Calculated properties

monoclinic Li4RuSbO6 [C2, no. 5], 121Sb Mössbauer spectrum by DFT-r2SCAN → isomeric shift of Sb referred to InSb 6.31 mm/s, eQV_zz(Sb) -1.19 mm/s, principal component of the electric field gradient at the antimony site 2.70 ×10²¹ V/m², Sb quadrupolar asymmetry parameter ηQ 0.53
trigonal Ca2YbSb2 [P-3m1, no. 164], 121Sb Mössbauer spectrum by r²SCAN+rVV10 → isomeric shift of Sb referred to InSb 1.49 mm/s, eQV_zz(Sb) -0.60 mm/s, principal component of the electric field gradient at the antimony site 1.36 ×10²¹ V/m², Sb quadrupolar asymmetry parameter ηQ 0.00
orthorhombic Sc2CuSb [Amm2, no. 38], 121Sb Mössbauer spectrum by DFT-r2SCAN → isomeric shift of Sb referred to InSb 1.96 mm/s, eQV_zz(Sb) 2.78 mm/s, principal component of the electric field gradient at the antimony site -6.33 ×10²¹ V/m², Sb quadrupolar asymmetry parameter ηQ 0.54
Au8SnSb2 [P-1], 121Sb Mössbauer spectrum by DFT-r2SCAN → isomeric shift of Sb referred to InSb -2.60 mm/s, eQV_zz(Sb) 1.05 mm/s, principal component of the electric field gradient at the antimony site -2.39 ×10²¹ V/m², Sb quadrupolar asymmetry parameter ηQ 0.51
NiAs-type CrSb [P63/mmc], 121Sb Mössbauer spectrum by DFT-r2SCAN → isomeric shift of Sb referred to InSb 0.84 mm/s, eQV_zz(Sb) -3.12 mm/s, principal component of the electric field gradient at the antimony site 7.11 ×10²¹ V/m², Sb quadrupolar asymmetry parameter ηQ 0.01
orthorhombic K3SbS4, 121Sb Mössbauer spectrum by r²SCAN+rVV10 → isomeric shift of Sb referred to InSb 2.82 mm/s, eQV_zz(Sb) -0.51 mm/s, principal component of the electric field gradient at the antimony site 1.16 ×10²¹ V/m², Sb quadrupolar asymmetry parameter ηQ 0.90
VSb2O5 [Pnma], 121Sb Mössbauer spectrum by DFT-r2SCAN → isomeric shift of Sb referred to InSb -3.90 mm/s, eQV_zz(Sb) 16.34 mm/s, principal component of the electric field gradient at the antimony site -37.3 ×10²¹ V/m², Sb quadrupolar asymmetry parameter ηQ 0.25
monoclinic Ca2PtSb [P2_1/m, no. 11], 121Sb Mössbauer spectrum by r²SCAN+rVV10 → isomeric shift of Sb referred to InSb 1.34 mm/s, eQV_zz(Sb) 5.07 mm/s, principal component of the electric field gradient at the antimony site -11.6 ×10²¹ V/m², Sb quadrupolar asymmetry parameter ηQ 0.21